| Formula | Symmetry | System | Theory | Remark | Result | measured |
|---|---|---|---|---|---|---|
| NaAgIn2Te4 | I-42m | cadmium atom occupying an indium lattice site, on 1 of 8 sublattice sites | r2SCAN meta-GGA | - | calculated widest gap near the Fermi level 0.694 eV; calculated gap between filled and empty levels 0.000 eV | - |
| ordered Mg0.4Zn0.6S | Imm2 | neutral interstitial sulfur, 30 atoms/cell | DD-RSH-CAM | - | calculated widest gap near the Fermi level 4.144 eV; calculated gap between filled and empty levels 4.144 eV | - |
| ordered Ga0.8Al0.2P0.4As0.6 | Imm2 | neutral phosphorus on the gallium site (site 4 of 4), 50 atoms/cell | M06-SX | doubtful | calculated widest gap near the Fermi level 0.944 eV | - |
| Mg3Zn3S4Se2 | P3m1 | - | HSE12 | - | calculated widest gap near the Fermi level 3.440 eV; calculated gap between filled and empty levels 3.440 eV | - |
| CuPbAsO4 | P-1 | neutral interstitial oxygen, 28 atoms/cell | HSE12 | doubtful: a hybrid seldom loses a moment, so this one has probably kept a false state from its start | calculated widest gap near the Fermi level 2.849 eV; calculated gap between filled and empty levels 2.849 eV; net spin moment of the cell 0.000 μB; largest spin moment on one atom 0.720 μB | - |
| monoclinic strontium orthosilicate | - | potassium atom occupying a strontium lattice site (8-fold site), on 1 of 8 sublattice sites | DD-r²SCANH | - | calculated widest gap near the Fermi level 4.633 eV; calculated gap between filled and empty levels 2.924 eV; net spin moment of the cell 1 μB; largest spin moment on one atom 0.542 μB | - |
| tellurium (Te) | P212121 | - | HSE06 hybrid DFT | - | calculated widest gap near the Fermi level 1.337 eV; calculated gap between filled and empty levels 1.337 eV | Te (trigonal): band gap 0.33 eV (10 K, direct, light polarised parallel to c, exciton absorption) |
| In7P3As4 | Imm2 | neutral interstitial copper, 28 atoms/cell | r²SCAN+rVV10 | - | calculated widest gap near the Fermi level 0.307 eV; calculated gap between filled and empty levels 0.000 eV | - |
| ordered Cd0.75Zn0.25S0.25Se0.75 | Pm | - | HSE06 hybrid DFT | - | calculated widest gap near the Fermi level 1.611 eV; calculated gap between filled and empty levels 1.611 eV | - |
| Mg2MnCl6 | - | neutral manganese on the magnesium site in a sheet, 27 atoms/cell | HISS | - | calculated widest gap near the Fermi level 6.084 eV; calculated gap between filled and empty levels 6.084 eV; net spin moment of the cell 20 μB; largest spin moment on one atom 4.651 μB | - |
| wurtzite CdSe | P63mc | V substituting for Cd, 1 in 18 | DD-RSH-CAM | doubtful | calculated widest gap near the Fermi level 1.451 eV | undoped CdSe (P63mc): band gap 1.7 eV (bulk) |
| ordered Cd0.5Hg0.5S | Pna21 | phosphorus atom occupying a sulfur lattice site (site 2 of 2), on 1 of 16 sublattice sites | HSE06 hybrid DFT | - | calculated widest gap near the Fermi level 1.096 eV; calculated gap between filled and empty levels 0.000 eV | - |
| ScIn2GaN4 | Cm | Mg substituting for Sc, 1 in 4 | HSE06 hybrid DFT | - | calculated widest gap near the Fermi level 2.175 eV; calculated gap between filled and empty levels 0.000 eV | - |
| ordered ZnS0.375Se0.625 | R3m | neutral sulfur vacancy (site 1 of 3), 48 atoms/cell | r2SCAN meta-GGA | - | calculated widest gap near the Fermi level 1.632 eV; calculated gap between filled and empty levels 1.632 eV | - |
| c-zirconium(IV) nitride | I-43d | - | GW (G0W0@PBEsol) | - | calculated widest gap near the Fermi level 1.252 eV; calculated gap between filled and empty levels 1.252 eV | band gap 1.6 eV (cubic (c-Zr3N4)) |
| rhombohedral lithium niobate | R3c | lanthanum atom occupying a niobium lattice site, on 1 of 8 sublattice sites | M05-2X | - | calculated widest gap near the Fermi level 5.534 eV; calculated gap between filled and empty levels 5.534 eV; net spin moment of the cell 2 μB; largest spin moment on one atom 0.621 μB | undoped LiNbO3 (trigonal, R3c): band gap 4.0 eV |
| BaNi2As2O8 | R-3 | - | GW (G0W0@r²SCAN) | - | calculated widest gap near the Fermi level 4.559 eV; calculated gap between filled and empty levels 4.559 eV | - |
| MgAl2O4 | I41/amd | Au substituting for Al, 1 in 8 | HSE06 hybrid DFT | - | calculated widest gap near the Fermi level 2.558 eV; calculated gap between filled and empty levels 2.558 eV | - |
| Bi5SbS3Te6 | - | neutral sulfur vacancy (site 1 of 3) in a sheet, 30 atoms/cell | HSE06 hybrid DFT | doubtful: the cells may differ in a second way, such as a distortion that only some of them made, so their differences needn't come from the stated change | calculated widest gap near the Fermi level 1.120 eV; calculated gap between filled and empty levels 1.120 eV | - |
| Pb5ZnS5Te | P1 | neutral sulfur vacancy (site 1 of 5), 24 atoms/cell | LDA+U | - | calculated widest gap near the Fermi level 0.486 eV; calculated gap between filled and empty levels 0.486 eV | - |
| YInGeS4 | P21 | bromine atom occupying a sulfur lattice site (site 1 of 4), on 1 of 16 sublattice sites | HSE06 hybrid DFT | - | calculated widest gap near the Fermi level 0.976 eV; calculated gap between filled and empty levels 0.976 eV; net spin moment of the cell 1 μB; largest spin moment on one atom 0.225 μB | - |
| RbLaTl2Br6 | R3 | - | HSE06 hybrid DFT | - | calculated widest gap near the Fermi level 4.849 eV; calculated gap between filled and empty levels 4.849 eV | - |
| Rb2PoBr6 | Fm-3m | - | DD-RSH-CAM | - | calculated widest gap near the Fermi level 4.359 eV; calculated gap between filled and empty levels 4.359 eV | - |
| In2Ga2Al3P7 | P1 | - | PBEsol+D3 | - | calculated widest gap near the Fermi level 1.389 eV; calculated gap between filled and empty levels 1.389 eV | - |
| YAuO2 | P63/mmc | neutral oxygen vacancy, 32 atoms/cell | DFT (PBEsol) | - | calculated widest gap near the Fermi level 2.291 eV; calculated gap between filled and empty levels 2.291 eV | - |
| Ba2LaTaO6 | R-3 | P substituting for O, 1 in 18 | HISS | doubtful | calculated widest gap near the Fermi level 1.199 eV | - |
| Ba3W2O9 | R-3c | selenium atom occupying a tungsten lattice site, on 1 of 4 sublattice sites | HSE06 hybrid DFT | - | calculated widest gap near the Fermi level 4.845 eV; calculated gap between filled and empty levels 4.845 eV | - |
| HgZn2Se3 | P3m1 | - | HSE06 hybrid DFT | - | calculated widest gap near the Fermi level 0.797 eV; calculated gap between filled and empty levels 0.797 eV | - |
| Cd6HgSe7 | R3m | Mg substituting for Cd (site 4 of 6), 1 in 18 | HSE12s+SOC | - | calculated widest gap near the Fermi level 1.016 eV; calculated gap between filled and empty levels 1.016 eV | - |
| SnSi7C8 | Fmm2 | P substituting for C (site 2 of 4), 6.25% P | HSE06 hybrid DFT | - | calculated widest gap near the Fermi level 1.623 eV; calculated gap between filled and empty levels 0.000 eV | - |
| Pb5Sn3SSe7 | Pm | aluminum atom occupying a tin lattice site (next to 2 S and 4 Se), on 1 of 6 sublattice sites | r2SCAN meta-GGA | - | calculated widest gap near the Fermi level 0.425 eV; calculated gap between filled and empty levels 0.000 eV | - |
| ilmenite nickel(II) titanate | R-3 | scandium atom occupying a titanium lattice site, on 1 of 8 sublattice sites | r2SCAN meta-GGA | not the ground state | calculated widest gap near the Fermi level 1.905 eV; calculated gap between filled and empty levels 0.000 eV | - |